Computed values

## tetragonal Au2In4Sn (I4mm), -3.6% [001] uniaxial strain
DFT (r2SCAN) results
near-Fermi-level density of states (DOS, window half-width ≈ 0.2 eV): 0.423 states/eV per atom
strain-induced change in total energy: 3.365 meV per atom
uniaxial stress σ (positive in tension): -1.065 GPa

## tetragonal SrAu3Ga (I4mm)
vdW-DF3-opt2 results
near-Fermi-level density of states (DOS, window half-width ≈ 0.2 eV): 0.417 states/eV per atom

## monoclinic In4GaP2Sb3 (C2)
DFT (r2SCAN) results
near-Fermi-level density of states (DOS, window half-width ≈ 0.2 eV): 0.388 states/eV per atom

## tetragonal NbCo2Cu (I4/mmm)
optB86b-vdW results
near-Fermi-level density of states (DOS, window half-width ≈ 0.2 eV): 0.763 states/eV per atom
mean Fermi velocity ⟨vF⟩: 3.173 10⁵ m/s

## tetragonal Co2Pt4AuPd (P4mm)
LDA (VWN) results
near-Fermi-level density of states (DOS, window half-width ≈ 0.2 eV): 1.152 states/eV per atom
spin polarization near the Fermi level: -30.57 %
largest local magnetic moment (spin contribution): 1.897 μ_B

## cubic Cr (Im-3m)
hybrid DFT (HSE06) results
near-Fermi-level density of states (DOS, window half-width ≈ 0.2 eV): 0.394 states/eV per atom
mean Fermi velocity ⟨vF⟩: 8.108 10⁵ m/s

## orthorhombic NiCo2Sn2 (Pmma)
WC results
near-Fermi-level density of states (DOS, window half-width ≈ 0.2 eV): 0.764 states/eV per atom
spin polarization near the Fermi level: -5.84 %
largest local magnetic moment (spin contribution): 0.295 μ_B

## monoclinic TiCr2S6 (C2/m), -1.5% [010] uniaxial strain
TASK results
near-Fermi-level density of states (DOS, window half-width ≈ 0.2 eV): 0.369 states/eV per atom
spin polarization near the Fermi level: 55.68 %
largest local magnetic moment (spin contribution): 3.000 μ_B

## LaCoSiP (P4/nmm)
hybrid DFT (HSE06) results
near-Fermi-level density of states (DOS, window half-width ≈ 0.2 eV): 0.281 states/eV per atom
spin polarization near the Fermi level: 19.18 %
Hill shear modulus: 53.25 GPa
modulus of elasticity (Hill average): 134.8 GPa
C11: 197.1 GPa
C12: 39.21 GPa

## L12 Pt3Sn (Pm-3m), +2% uniaxial strain along [111], other dimensions held
DFT (r2SCAN) results
near-Fermi-level density of states (DOS, window half-width ≈ 0.2 eV): 0.292 states/eV per atom
mean Fermi velocity ⟨vF⟩: 3.092 10⁵ m/s
strain-induced change in total energy: 6.031 meV per atom
uniaxial stress σ (positive in tension): 5.783 GPa

## alpha-Fe2O3 (R-3c), at a pressure of 2.5 GPa
r²SCAN+rVV10 results
remark: doubtful: the run may have ended in a false, metastable or unconverged electronic or spin state
near-Fermi-level density of states (DOS, window half-width ≈ 0.2 eV): 0.959 states/eV per atom
spin polarization near the Fermi level: -34.01 %
largest local magnetic moment (spin contribution): 2.707 μ_B
measured: Fe2O3 (α, corundum, R-3c) at ambient pressure: ordered moment = 5 μB (for Fe)

## Mg2Pt2ZnIn (P-4m2)
rMGGAC results
near-Fermi-level density of states (DOS, window half-width ≈ 0.2 eV): 0.427 states/eV per atom